Computed values

Within r2SCAN+rVV10, Rb3TmY2Se6 in C2/m is found to have a distance to the next valence band of 0.00 eV. NiIrGa in C2/m was studied in r²SCAN, where its elastic constant (C44) equals 119 GPa, its elastic constant (C55) equals 63.4 GPa, its elastic constant (C66) equals 114 GPa, its elastic constant (C15) equals 31.7 GPa, its elastic constant (C25) equals -12.0 GPa and its elastic constant (C35) equals -22.6 GPa. Within r²SCAN, Rh2Sn5 in C2/c is found to have a nearest neighbours (Rh–Sn) of 2.66 Å. Hf2ZrFe3 in P4/mmm was studied in r²SCAN, where its mean Bader basin volume (Hf) equals 14.0 Å³, its mean Bader basin volume (Zr) equals 14.0 Å³ and its mean Bader basin volume (Fe) equals 17.2 Å³. Rb2Hg3Br8 in C2/m was studied in r2SCAN+rVV10, where its mean electron mass equals 0.57 electron masses. Within r²SCAN, Ca2NiPdSn4 in Amm2 is found to have an energy of formation of -0.6 eV per atom. MgPo in F-43m was studied in r2SCAN+rVV10, where its energy above hull equals 0.0 meV/atom, its cohesive energy equals 2.86 eV/atom, its density equals 5.33 g/cm³ and its formation energy with spin-orbit coupling equals -0.624 eV/atom. In experiments on MgPo (NiAs type, P63/mmc), the density is 6.7 g/cm³ (calculated from lattice parameters). C15H13F in Cc was studied in r2SCAN+rVV10, where its electron density of states mass equals 2.7 m_e, its effective density of conduction states at 300 K equals 1.1e+20 per cm³, its distance to the next conduction band equals 0.02 eV, its hole mass equals 18 m_e, its hole density of states mass equals 15 m_e and its effective density of valence states at 300 K equals 1.5e+21 per cm³.